HSE06 hybrid DFT gives a Nb_Zr center in ZrPdSi in Pnma, #62 (1-in-8 replacement) (remark: doubtful: it includes the strain energy of another functional's geometry) a ΔE_sub of 1.10 eV. HSE06 hybrid DFT predicts that PdAu₈Zn₆(0001) in R-3, #148 (film thickness 10.6 Å) (remark: doubtful) has a N(E) within ~0.2 eV of EF of 0.221 states/eV per atom. HSE06 hybrid DFT gives Ba₂CoB₂O₆(010) in C2/m, #12 (film thickness 7.9 Å) (remark: not the ground state) an IP of 5.60 eV. HSE06 hybrid DFT predicts that a 2D sheet of Ta₂WMoO₁₁ in R3m, #160 (2-layer stack) has a calculated minimum direct energy gap of 4.173 eV. HSE06 hybrid DFT predicts that the (11-20) surface of HfTiN in P3m1 (15.5 Å film) (remark: doubtful: it includes the strain energy of another functional's geometry) has a surface energy σ of 2.32 J/m^2. HSE06 hybrid DFT predicts that Ni₄Al(100) in Imma, #74 (film thickness 7.6 Å) has a net magnetization of 0.52 μB/atom. PBEsol+D3 gives Mg₂GeSe₄ in Fd-3m, #227 (remark: doubtful: it includes the strain energy of another functional's geometry) a formation energy of -0.78 eV per atom. optB88-vdW predicts that CsCaSbBr₆(11-20) in P312, #149 (film thickness 7.3 Å) (remark: doubtful: it includes the strain energy of another functional's geometry) has a surface energy σ of 0.23 J/m^2. vdW-DF2 predicts that MgYGaS₄ in Imma, #74 has a median of the optical transition energies of 5.605 eV. DFT (PBEsol) gives BaSrLa₂CoTe₂O₁₂ in R3, #146 a bulk modulus B0 of 109 GPa. MACE-MPA-0 (machine-learned potential) predicts that a V_Nb⁰ center in NbW in P4/nmm, #129 (32-atom supercell, W-rich conditions) has a defect formation enthalpy ΔHf of 3.53 eV. TASK gives a 2D sheet of carborundum in R3m, #160 (1L nanosheet) an IP of 5.15 eV. Experiment gives SiC (phase not stated) an ionisation energy of 6.46 eV (p-type; sum of electron affinity and band gap). HSE06+D3 predicts that a sheet of SbSeCl in C2/m (2 layers) has an IP of 6.38 eV. SOGGA gives MgLu₂TiO₆ in P2₁/c, #14 a conduction-band effective mass of 1.68 m_0. vdW-DF3-opt1 gives a film, in (111) orientation, of Rb₂ZrBr₆ (approximately 12 Å thick, indexed in the ordered unit cell, with Tl on the outermost Rb sites) an electron affinity of 4.23 eV. HSE06 hybrid DFT predicts that a Pb_Bi center in BiCrS₃ in P-1, #2 (1-in-6 replacement) has a calculated largest spacing between adjacent energy levels near the Fermi level of 0.643 eV, a calculated ε(lowest unoccupied) − ε(highest occupied) of 0.000 eV, a total magnetization of the cell of 17 μB and a largest on-site spin moment of 3.103 μB. MS-PBEl predicts that a 2D sheet of Ta₂Te₃ has a work function of 4.33 eV. GAM predicts that Ti₄VPd₃(110) in P4/mmm, #123 (film thickness 10.2 Å) (remark: doubtful) has a net magnetization of 0.35 μB/atom. vdW-DF-C09 predicts that Y₂ZnAl(110) in Fm-3m, #225 (film thickness 5.0 Å) (remark: doubtful: it includes the strain energy of another functional's geometry) has a surface energy σ of 1.53 J/m^2. HSE06 hybrid DFT gives a Sb_Au center in TiAu₄ in C2/m, #12 (1-in-24 replacement) a N(E) within ~0.4 eV of EF of 0.435 states/eV per atom. HSE06 hybrid DFT gives a V_P⁰ center in B₆PAs₃Sb₂ in P3m1, #156 (calculated in a cell of 48 atoms) a total magnetization of the cell of 1 μB. r2SCAN meta-GGA gives magnesium zirconium trioxide(11-20) in R-3, #148 (film thickness 8.0 Å) an electron affinity of 2.53 eV. DFT-LDA predicts that a Ga_Ge center (4-fold site) in germanium(II) sulfide in Amm2, #38 (1-in-12 replacement) (remark: doubtful: it includes the strain energy of another functional's geometry) has a ΔE_sub of 0.04 eV. r²SCANh predicts that Bi substituting for Nb in rhombohedral KNbO3 in R3m (1 in 7) has a calculated largest spacing between adjacent energy levels near the Fermi level of 3.022 eV and a calculated ε(lowest unoccupied) − ε(highest occupied) of 3.022 eV.